[RPBE at r²SCAN's lattice] alpha-quartz SiO2 (No. 154), pair made of C replacing Si and Al replacing Si, charge -1, C1 symmetry, local vibrational mode: the highest of 5, mainly a stretch of O-C (remark: its lab check passed, but had no case like this; may lie within the host's longitudinal optical band): harm. freq. = 1233 cm⁻¹
[HSE06 on r²SCAN+rVV10 geometries] 2H-WS2 (P63/mmc) containing 2.3×10²¹ cm⁻³ substitutional As_S defects (6.25% of S sites), bulk layered crystal, periodic array of neutral dopants, at the undoped r2SCAN+rVV10 lattice, no spin-orbit coupling (remark: not checked against measurements): free-hole count per dopant = 1, theoretical bandgap of the undoped material = 1.576 eV
[r2SCAN] ferroelectric TaLiO3, Si replacing O: net atomic charge of Si from Bader analysis, defect charge state +6 = 3.31 e, net atomic charge of Si from Bader analysis, defect charge state +4 = 2.38 e, net atomic charge of Si from Bader analysis, defect charge state +2 = 1.27 e, net atomic charge of Si from Bader analysis, defect charge state 0 = 0.25 e, net atomic charge of Si from Bader analysis, defect charge state -2 = -1.09 e
[r²SCAN+rVV10] Pbcn HfO2 (010) slab in vacuum (5 cation layers), indexed on a 4.9 × 5.7 × 5.2 Å cell, bare (remark: not checked against measurements): mean interplanar spacing of cation planes 1 and 2 over both film surfaces, indexed from each surface inwards = 2.795 angstrom, mean interplanar spacing of cation planes 2 and 3 over both film surfaces, indexed from each surface inwards = 2.838 angstrom
[HSE06 (relaxed in HSE06)] one absorbed water molecule (undissociated or split into a hydroxyl pair) in an amorphous oxide with cation ratio In:Ga:Zn = 1:3:2, at a site beside a void where it rests at charge 0 as two hydroxyls, with O bonded to Zn at 1.94 Å, In at 2.14 Å, Zn at 2.39 Å, and O bonded to Zn at 2.04 Å, In at 2.18 Å, In at 2.42 Å (remark: a learned potential made the glass; not checked against measurements, and a related check on crystals missed; one site in one model): total energy of the two-hydroxyl configuration minus that of the molecular configuration = -0.40 eV
[r²SCAN+rVV10] fluorinated (10-10) facet of wurtzite-phase ZnO carrying 11.9 F per square nanometre, ligand transfer F* + AlCl(CH3)2 → Cl* + AlF(CH3)2, which hands Cl to a top Zn atom (originally bonded to 4 F and 1 O), 1.34 nm² cell (remark: the surface is metastable, as it has a lower form): Bader charge of the reacting Zn atom at the transition state = 1.41 e, Bader charge of the reacting F atom at the transition state = -0.89 e, Bader charge of the reacting Al atom at the transition state = 2.41 e, Bader charge of the reacting Cl atom at the transition state = -0.63 e
[HSE06] 4H-SiC (No. 186), pair made of a missing C atom and Ti replacing Si, on the hexagonal site of C and the quasi-cubic site of Si, net spin 1 μB at charge -1 and 0 μB at charge -2 (remark: from an extrapolated curve; such barriers missed their lab check, and real ones can be far lower): classical hole capture barrier at charge -2 from the configuration coordinate diagram = 2.46 eV
[HSE06 on r²SCAN geometries] amorphous In-Ga-Zn-O (In:Ga:Zn = 2:1:3), O atom (bonded to 2 In and 2 Zn; 2.92 Å from the defect) at an O vacancy (charge 0; the missing O was bonded to 2 In and 2 Zn; nearest metals Zn at 1.6 Å, In at 1.7 Å, In at 2.4 Å, Zn at 2.4 Å and Zn at 3.7 Å) (remark: such values missed their lab check; a learned potential made the glass): electric quadrupole coupling constant C_Q of the O-17 nucleus = -3.47 MHz